Computed values

compound & space group & method & result & experiment \\
\hline
MgScAlO$_4$ & P2/m & DFT (PBE) & volumetric mass density 3.45 g/cm3; E$_{hull}$ (compound itself excluded from the hull) 31 meV/atom; cohesive energy 6.17 eV/atom & - \\
KLu$_2$AuO$_4$ & P$\bar{6}$m2 & r2SCAN+rVV10 & volumetric mass density 8.88 g/cm3; cohesive energy 5.92 eV/atom & - \\
CoTiO$_2$(OH)$_3$ & P1 & r2SCAN+rVV10 & volumetric mass density 3.69 g/cm3; E$_{hull}$ (compound itself excluded from the hull) 60 meV/atom; cohesive energy 4.91 eV/atom & - \\
MnF3 & I4122 & r2SCAN+U & volumetric mass density 2.34 g/cm3; E$_{hull}$ (compound itself excluded from the hull) 120 meV/atom & MnF3 (triclinic, distorted rhombohedral, P-1): density = 3.66 g/cm³ (powder, X-ray diffraction) \\
caesium selenite & Pnma & DFT (r2SCAN) & volumetric mass density 4.34 g/cm3; E$_{hull}$ (compound itself excluded from the hull) -60 meV/atom; cohesive energy 3.66 eV/atom & - \\
MgCrVO$_4$ & Imma & r2SCAN+U & volumetric mass density 4.31 g/cm3; E$_{hull}$ (compound itself excluded from the hull) 4 meV/atom & - \\
CsFe$_2$O$_4$ & P$\bar{6}$2c & r2SCAN+U & volumetric mass density 3.97 g/cm3; E$_{hull}$ (compound itself excluded from the hull) 110 meV/atom & - \\
BaNiC$_2$ & P4/nmm & r2SCAN+rVV10 & volumetric mass density 4.42 g/cm3; E$_{hull}$ (compound itself excluded from the hull) 28 meV/atom; cohesive energy 5.74 eV/atom & - \\